According to ωB97X-D3(BJ), the transition state (HfCl4 + Si(OCH3)(OSiH3)3 → Hf(OSi(OSiH3)3)Cl3 + CH3Cl, gas phase) (singlet path; second reactant: a molecular model of a methoxy group; surface modeled: silica) (remark: another of the model's groups binds in the highest saddle, which may lie too low) has a bond-forming C···Cl distance of 2.53 Å and a MBO of the forming C–Cl bond of 0.38. According to ωB97X-D3(BJ), gaseous CCl2I2 (name: dichlorodiiodomethane) has a C–Cl distance (center to ligand) of 1.757 Å, a C–I distance (center to ligand) of 2.128 Å, a Cl-C-Cl bond angle of 110 deg, an angle subtended at C by Cl and I of 109 deg and an I-C-I bond angle of 109 deg. At the PBE0-D3(BJ) level, gaseous CCl2 shows a r(C-Cl) between the central atom and the ligand of 1.708 Å, an IAO atomic charge at the C center of -0.21 e and an atoms-in-molecules (AIM) charge of the central C atom of 0.30 e. At the ωB97X-D3(BJ) level, gaseous CClBr2I (name: dibromochloroiodomethane) shows a C–Cl interatomic distance of 1.753 Å, a C–Br distance (center to ligand) of 1.924 Å, a C–I interatomic distance of 2.125 Å, a Br-C-Br bond angle of 109 deg, an angle subtended at C by Br and Cl of 109 deg and an angle subtended at C by Br and I of 109 deg. At the ωB97X-D3(BJ) level, gaseous CClI3⁻ (doublet, anion of: chlorotriiodomethane) shows a C–Cl interatomic distance of 1.759 Å, a minimum C–I distance between central atom and ligand of 2.130 Å, a center-to-ligand d_max(C–I) of 2.709 Å, a minimum bond angle θ(Cl–C–I) of 109 deg, a largest chlorine–carbon–iodine bond angle of 110 deg and a minimum bond angle θ(I–C–I) of 109 deg.